Simulation summary

Ge4Se3S (P-1), interstitial Au, an ordered alloy | HSE06 | distance from the Au atom to its nearest neighbour, Ge (charge +1): 2.40 Å